formula; symmetry; theory; calculated band-gap energy [eV]
Cs2CuTaSe4; Fddd, #70; DFT-HSE06; 2.6
Gd2W4O15; P21/c, #14; DFT-HSE06; 5.5
Sr2Se7O16; P1, #1; DFT-HSE06; 4.6
Co3RhSn3Ge3Te6; R-3, #148; DFT-HSE06; 1.0
MgBe3Se4; P-43m; r2SCAN+rVV10; 3.2
PtGeTe; P213; DFT-HSE06; 0.5
Cd4TeSeS2; I-42m, #121; r2SCAN+rVV10; 1.1
Ag2ZnGeTe4; Pc; DFT-HSE06; 1.0